First-principles data

When a Si(001) slab (5.4 Å film, hydrogen-capped) is calculated with r2SCAN, the nucleus-to-nucleus film thickness excluding hydrogen atoms is 4.025 Å and the closest contact distance among atoms other than hydrogen is 2.340 Å.
We ran PBE on the (10-10) surface of SnGe in P-3m1 (3.8 Å film, hydrogen-capped) and found that its nucleus-to-nucleus film thickness excluding hydrogen atoms is 1.270 Å and its closest contact distance among atoms other than hydrogen is 2.544 Å.
We ran PBE on a 4H-Ge(0001) slab in P63/mmc (6.7 Å film, hydrogen-capped) and found that its nucleus-to-nucleus film thickness excluding hydrogen atoms is 4.042 Å and its closest contact distance among atoms other than hydrogen is 2.470 Å.
We ran PBEsol on the (10-10) surface of 4H-SiC in P63mc (5.3 Å film, hydrogen-capped) and found that its nucleus-to-nucleus film thickness excluding hydrogen atoms is 4.407 Å and its closest contact distance among atoms other than hydrogen is 1.874 Å.
When the (111) face of diamond (C) (4.1 Å film, hydrogen-capped) is calculated with r2SCAN, the nucleus-to-nucleus film thickness excluding hydrogen atoms is 2.527 Å and the closest contact distance among atoms other than hydrogen is 1.533 Å.
We ran PBEsol on a zinc-blende SiGe(110) slab (7.9 Å film, hydrogen-capped) and found that its nucleus-to-nucleus film thickness excluding hydrogen atoms is 5.841 Å and its closest contact distance among atoms other than hydrogen is 2.390 Å.
When a SnSi2Ge3(11-20) slab in P3m1 (4.1 Å film, hydrogen-capped) is calculated with PBEsol, the nucleus-to-nucleus film thickness excluding hydrogen atoms is 2.143 Å and the closest contact distance among atoms other than hydrogen is 2.340 Å.
When a Sn(0001) slab in P63/mmc (3.8 Å film, hydrogen-capped) is calculated with PBE, the nucleus-to-nucleus film thickness excluding hydrogen atoms is 0.832 Å and the closest contact distance among atoms other than hydrogen is 2.837 Å.
We ran r2SCAN on a SnGe3(10-10) slab in P-3m1 (10.8 Å film, hydrogen-capped) and found that its nucleus-to-nucleus film thickness excluding hydrogen atoms is 9.743 Å and its closest contact distance among atoms other than hydrogen is 2.436 Å.
When a SnSi3(100) slab in P2/m (17.1 Å film, hydrogen-capped) is calculated with r2SCAN, the nucleus-to-nucleus film thickness excluding hydrogen atoms is 16.22 Å and the closest contact distance among atoms other than hydrogen is 2.319 Å.